Calculated properties

Formula & Symmetry & Theory & Remark & Result \\
\hline
Co4Ni & I4/m & r2SCAN meta-GGA & - & width of hyperbolic range 0.00 eV; mean interband ε2 from 800 to 2500 nm 38 \\
Ga2(SO4)(TeO3)(OH)2 & P21/m & HSE06 hybrid DFT & - & calculated least direct gap 6.08 eV; calculated band gap with spin-orbit coupling 5.94 eV; calculated least direct gap with spin-orbit coupling 5.96 eV \\
orthorhombic Zr3Co2Ge3 & Cmcm & r2SCAN meta-GGA & - & electrons per atom (filled shells, Zr 4d) 3.1; band centre from the Fermi level (filled shells, Zr 4d) -2.15 eV; electrons per atom (filled shells, Co 3d) 7.9; band centre from the Fermi level (filled shells, Co 3d) -2.00 eV; electrons per atom (filled shells, Ge 4s) 1.3; band centre from the Fermi level (filled shells, Ge 4s) -9.37 eV \\
monoclinic K2WO3S & C2/m & r2SCAN meta-GGA & elastically unstable & density 3.95 g/cm³ \\
Rb2InP2S7 & C2/m & r2SCAN+rVV10 & - & electron mass (along b) 0.56 m_e; electron mass (at 4° from c) 0.92 m_e; electron mass (at 4° from the normal to the bc plane) 19 m_e \\
hexagonal LaIr6Ge3Si & P-6m2 & r2SCAN meta-GGA & - & absorption of a small sphere in water (400 to 700 nm) 10 μm²/μm³; absorption of a small sphere in water (700 to 1350 nm) 4.9 μm²/μm³ \\
triclinic ordered KSbSe1.5S0.5 & P1 & r2SCAN+rVV10 & - & elastic constant (C24) -0.9 GPa; elastic constant (C25) -0.6 GPa; elastic constant (C26) 1.8 GPa; elastic constant (C34) -4.4 GPa; elastic constant (C35) -2.6 GPa; elastic constant (C36) 3.8 GPa \\
monoclinic Cs3UCl7 & Cm & r2SCAN+U shifted to the HSE06 gap & - & refractive index at 589 nm (at 10° from a) 1.64; refractive index at 589 nm (at 47° from c) 1.65; refractive index at 589 nm (nearly perpendicular to the ac plane) 1.66 \\